DFT results

Task: estimate the rSCAN result for CdO [Fm-3m].
Answer: G_Hill 53.79 GPa, isotropic Young's modulus in the Voigt–Reuss–Hill (VRH) scheme 144.1 GPa, C11 224.6 GPa, C12 112.6 GPa, C44 52.35 GPa and Hill-averaged Poisson ratio 0.340

Q: What does MACE-MPA-0+D3(BJ) (machine-learned potential) give for BaBiO2Br [I4mm]?
A: The E_f is -2.11 eV per atom.

Experimentally, MgO (rocksalt, Fm-3m) has an electron affinity of 0.85 eV (300 K).
Q: What does DFT (PBEsol) give for a (11-20) slab of h-magnesium oxide (10.5 Å thick film)?
A: The electron affinity χ is 2.23 eV.

Q: What does AM05 give for Fe substituting for Ir in PdCoIr2Si8 [Cmmm] (1 in 4) (remark: doubtful: it includes the strain energy of another functional's geometry)?
A: The substitutional energy is 0.49 eV.